## C10H14CuN4O12 [P-1, No. 2]
r2SCAN+rVV10 results
elastic constant (C45): 4.5 GPa
elastic constant (C46): 1.3 GPa
elastic constant (C56): 4.4 GPa

## Yb2CuGe6 [C2/m, No. 12]
DFT-r2SCAN results
elastic constant (C11): 152 GPa
elastic constant (C12): 49.8 GPa
elastic constant (C13): 49.9 GPa
elastic constant (C22): 132 GPa
elastic constant (C23): 37.0 GPa
elastic constant (C33): 131 GPa

## Cu2AuAl [I-4m2, No. 119]
DFT-r2SCAN results
elastic constant (C11): 177 GPa
elastic constant (C12): 142 GPa
elastic constant (C13): 142 GPa
elastic constant (C33): 183 GPa
elastic constant (C44): 64.1 GPa
elastic constant (C66): 82.1 GPa

## Sr8MgAg2 [C2/m, No. 12]
DFT-r2SCAN results
remark: elastically unstable
elastic constant (C44): 5.1 GPa
elastic constant (C55): 11.6 GPa
elastic constant (C66): -1.8 GPa
elastic constant (C15): -0.7 GPa
elastic constant (C25): 0.4 GPa
elastic constant (C35): 0.6 GPa

## Nb2IrAu [P4/mmm, No. 123]
DFT-r2SCAN results
elastic constant (C11): 392 GPa
elastic constant (C12): 117 GPa
elastic constant (C13): 164 GPa
elastic constant (C33): 330 GPa
elastic constant (C44): 125 GPa
elastic constant (C66): 43.0 GPa

## Y4B3C4 [P-1, No. 2]
DFT-r2SCAN results
elastic constant (C11): 176 GPa
elastic constant (C12): 60.8 GPa
elastic constant (C13): 30.3 GPa
elastic constant (C22): 253 GPa
elastic constant (C23): 49.7 GPa
elastic constant (C33): 238 GPa

## high-temperature barium germanate
DFT-r2SCAN results
elastic constant (C11): 97.3 GPa
elastic constant (C12): 48.3 GPa
elastic constant (C13): 33.0 GPa
elastic constant (C22): 96.9 GPa
elastic constant (C23): 35.3 GPa
elastic constant (C33): 80.0 GPa

## Sc6Mg7 [R-3m, No. 166]
DFT-r2SCAN results
elastic constant (C11): 93.1 GPa
elastic constant (C12): 33.8 GPa
elastic constant (C13): 27.5 GPa
elastic constant (C33): 91.0 GPa
elastic constant (C44): 18.8 GPa
elastic constant (C14): 3.3 GPa

## Ag2MnCr2Se6 [C2/m, No. 12]
DFT-r2SCAN results
elastic constant (C46): 1.2 GPa

## Nb2PS10 [P21212, No. 18]
r2SCAN+rVV10 results
elastic constant (C44): 5.9 GPa
elastic constant (C55): 12.8 GPa
elastic constant (C66): 11.8 GPa

## HfCuGaAl [Pmmm]
DFT-r2SCAN results
elastic constant (C11): 212 GPa
elastic constant (C12): 88.2 GPa
elastic constant (C13): 92.2 GPa
elastic constant (C22): 223 GPa
elastic constant (C23): 72.2 GPa
elastic constant (C33): 206 GPa

## SrMgB2O5 [P21/c, No. 14]
DFT-r2SCAN results
elastic constant (C11): 92.8 GPa
elastic constant (C12): 45.2 GPa
elastic constant (C13): 51.6 GPa
elastic constant (C22): 213 GPa
elastic constant (C23): 80.5 GPa
elastic constant (C33): 235 GPa